First-principles data

With r²SCAN, we obtain for tetragonal WMoGa intermetallic in I4mm a D_calc of 12.61 g/cc, a mean nearest-neighbour distance of 2.694 Å, a unit-cell parameter a of 3.259 Å, a unit-cell parameter c of 8.667 Å and a W-site bond length averaged over the 10 nearest neighbours of 2.749 Å.
Calculations on tetragonal potassium sodium rubidium selenide (KNaRb₂Se₂) in P4mm with r2SCAN0 yield a calculated band-gap energy of 3.1 eV.
Calculations on NaK2Cl3 in I4/mmm with r²SCAN yield a static dielectric constant κ of 12.
Calculations on Ca2MgO3 in P-3m1 with AFQMC yield a cohesive energy (E_coh) of 5.309 eV atom⁻¹.
With r2SCANh, we obtain for hexagonal magnesium boron nitride ((0001) plane strained biaxially by +0.75%) a calculated band-gap energy of 2.4 eV.
Calculations on Rb2PdCdHgCl8 in Cm with r²SCAN yield a D_calc of 4.047 g/cc, a mean nearest-neighbour distance of 2.511 Å, a unit-cell parameter a of 11.65 Å, a cell parameter along the b axis of 6.781 Å, a unit-cell parameter c of 9.574 Å and a lattice parameter β (conventional cell) of 108.4 deg.
Calculations on tetragonal TiMoVCrC₂ in P4mm with RPA@r2SCAN yield a heat of formation of -0.4 eV atom⁻¹.
With GW (G0W0 from HSE06), we obtain for rhombohedral zinc indium aluminum sulfide (Zn₃InAlS₆) in R3m a calculated lowest direct bandgap of 0.999 eV.
Calculations on hexagonal scandium telluride (Sc₂Te) in P6₃/mmc with WC yield a D(E) averaged from about 0.2 eV below to about 0.2 eV above EF of 1.905 states/eV per atom.
Calculations on Mg2CdZnTe4 in Cm with BEEF-vdW yield a polycrystalline longitudinal sound velocity of 3.421 km/s, a vt (polycrystal) of 1.738 km/s and a Debye temperature from elastic constants of 178.5 K.
With r²SCAN, we obtain for orthorhombic Sn₂Pb₂CGe₃ in Pmm2 a K0 of 56 GPa.
Calculations on Zr3W2 in I4/mmm with r²SCAN yield a volume per atom of 20 Å3/atom.